Simulation summary

Compound	Space group	Case	Functional	Remark	net unpaired spin inside the atomic Voronoi polyhedron [electrons]
Si-I	-	As_Si-Zn_Si complex, charge +1, spin 1, about C3v symmetry, nucleus: Si with 4 Si at 2.33 to 2.36 Å, 3.86 Å from the atom with the most spin, mean of 3 alike	PBEsol on HSE06 geometries	the ground state is unsure; probably depends on the cell's size	0.015
4H-SiC	P63mc	vacancy of C next to a vacancy of Si, 4H polytype, charge +1, spin 3/2, on the hexagonal site of C and the hexagonal site of Si, about C3v symmetry, nucleus: Si with 4 C at 1.88 to 1.89 Å, 3.58 Å from the atom with the most spin, mean of 3 alike	DD-PBE0 on HSE06 geometries	a state with opposed spins is lower; not HSE06's ground state	0.001